With LDA, we obtain for Ge2Sb2Te5 (Cm) (remark: doubtful: it includes the strain energy of another functional's geometry) a ΔE_f of -0.01 eV/atom. Experimentally, Ge2Sb2Te5 (layered tetradymite-like, P-3m1) has a formation enthalpy of -96.16 kJ/mol (298 K, silver-saturated, extrapolated from 455-505 K, EMF of galvanic cells).